[DFT-r2SCAN] Cu₂Be₇Te₈ (#6): magnetic moment per atom = 0.00 μ_B/atom
[DFT-PBEsol] W₂FeB₂ (#127): μ_0M (PBEsol) = 0.00 T
[r2SCAN+rVV10] Cs₂TlSrBr₅ (#11): magnetic moment per atom = 0.00 μ_B/atom
[DFT-HSE06] Cs₂AuVS₄ (#70): theoretical band gap = 2.21 eV
[DFT-r2SCAN] WNi₄Be (#12): volume per atom = 11.0 A^3/atom
[the RPA on formation and cohesion (on PBEsol's orbitals)] LiScZrO4 (Pmc21): RPA cohesive energy = 6.32 eV/atom
[DFT-HSE06] Bi2O2(SeO3) (Aem2): theoretical smallest valence-to-conduction band separation at the same k-point = 3.99 eV
[DFT-r2SCAN] W3BC (Cmcm): G-modulus = 172.4 GPa, Young modulus = 445 GPa
[DFT-r2SCAN] LuThPd₂ (#26): volume per atom = 22.7 A^3/atom
[HSEsol] Be₂PdS₃ (#115): theoretical band gap = 2.10 eV
[PBEsol+DMFT at 600 K] MoOCl2 (C2/m), double counting: following, kelvin: 600: share of the density of states projected onto magnetic ions at the poorer gap edge in dynamical mean-field theory (0 if there is no gap or a wide band sets it) = 0.0 %
[DFT-PBE] Cs₂Mn₃Se₄ (#72): mass density = 4.68 g/cm^3, E_compound − E_competing phases = -104 meV/atom, cohesive energy = 3.47 eV/atom
[HSEsol] AgCuB₂S₄ (#17): theoretical smallest valence-to-conduction band separation at the same k-point = 2.76 eV, mass density = 4.51 g/cm^3
[DFT-r2SCAN] Mn₃Ni₈Al₅ (#221): magnetic moment per atom = 0.88 μ_B/atom
[HSEsol] CaGe₂Cl₄ (#12): E_f = -1.18 eV/atom
[HSEsol] CsGeCl₃ (#40): E_f = -1.43 eV/atom